First-principles data

When Ta2AuC (R-3m) is calculated with r2SCAN meta-GGA, the Ta-5d N(EF) per eV per Ta atom is 0.70, the Au-5d N(EF) per eV per Au atom is 0.13 and the C-2p N(EF) per eV per C atom is 0.10. We ran r2SCAN meta-GGA on Sc3Rh2IrSn3 (P-62m) and found that its shortest Ir–Sn bond length is 2.71 Å, its shortest Rh–Sn bond length is 2.73 Å and its shortest Sc–Rh bond length is 2.90 Å.